DFT results

Crystal  Space group  Theory  Result
In$_{5}$ZnBa$_{6}$  Cmmm, #65  DFT (r2SCAN)  mean Bader charge (Ba) 1.11 e; mean Bader charge (Zn) -0.91 e; mean Bader charge (In) -1.15 e
V6Zn7  R-3m  DFT (r2SCAN)  mean Bader charge (V) 0.58 e; mean Bader charge (Zn) -0.50 e
FeNi$_{2}$BiO$_{6}$  R3, #146  r2SCAN+U  mean Bader charge (Bi) 2.54 e; mean Bader charge (Ni) 1.33 e; mean Bader charge (Fe) 1.94 e; mean Bader charge (O) -1.19 e
NbBi$_{2}$NaO$_{6}$  P2$_{1}$/c, #14  DFT (r2SCAN)  mean Bader charge (Na) 0.88 e; mean Bader charge (Bi) 1.96 e; mean Bader charge (Nb) 2.84 e; mean Bader charge (O) -1.27 e
K2HgI3Br  Ama2  r2SCAN+rVV10  mean Bader charge (K) 0.84 e; mean Bader charge (Hg) 0.48 e; mean Bader charge (I) -0.50 e; mean Bader charge (Br) -0.65 e
Be  P6$_{3}$/mmc, #194  DFT (r2SCAN)  mean Bader charge (Be) 1.27 e
C$_{7}$H$_{10}$N$_{6}$O$_{8}$  C2/c, #15  r2SCAN+rVV10  mean Bader charge (C) 1.77 e; mean Bader charge (H) 0.56 e; mean Bader charge (O) -1.25 e; mean Bader charge (N) -1.34 e
SrAgTl$_{2}$Cl$_{5}$  Cmc2$_{1}$, #36  r2SCAN+rVV10  mean Bader charge (Tl) 0.75 e; mean Bader charge (Ag) 0.56 e; mean Bader charge (Sr) 1.62 e; mean Bader charge (Cl) -0.74 e
C$_{8}$H$_{9}$F$_{2}$N$_{3}$O$_{4}$  P2$_{1}$, #4  r2SCAN+rVV10  mean Bader charge (C) 0.89 e; mean Bader charge (H) 0.20 e; mean Bader charge (O) -1.18 e; mean Bader charge (N) -0.95 e; mean Bader charge (F) -0.67 e
Ag2MnCr2Se6  C2/m  DFT (r2SCAN)  mean Bader charge (Ag) 0.44 e; mean Bader charge (Mn) 1.19 e; mean Bader charge (Cr) 1.26 e; mean Bader charge (Se) -0.76 e
Cu$_{4}$Pt$_{7}$Fe  C2/m, #12  DFT (r2SCAN)  mean Bader charge (Fe) 0.98 e; mean Bader charge (Pt) -0.36 e; mean Bader charge (Cu) 0.38 e
BaSr3Sb3  P213  r2SCAN+rVV10  mean Bader charge (Ba) 1.22 e; mean Bader charge (Sr) 1.38 e; mean Bader charge (Sb) -1.79 e
C$_{16}$H$_{12}$NiO$_{12}$  P-1, #2  r2SCAN+rVV10  mean Bader charge (Ni) 1.37 e; mean Bader charge (H) 0.47 e; mean Bader charge (C) 0.48 e; mean Bader charge (O) -1.22 e
Ir2SnSi  Pmmn  DFT (r2SCAN)  mean Bader charge (Ir) -1.21 e; mean Bader charge (Sn) 0.88 e; mean Bader charge (Si) 1.54 e
Cd$_{2}$Au$_{4}$Sr  I4/mmm, #139  DFT (r2SCAN)  mean Bader charge (Sr) 1.47 e; mean Bader charge (Au) -0.60 e; mean Bader charge (Cd) 0.47 e
Zn$_{3}$Ag$_{2}$La$_{2}$  C2/m, #12  DFT (r2SCAN)  mean Bader charge (La) 1.31 e; mean Bader charge (Ag) -0.80 e; mean Bader charge (Zn) -0.34 e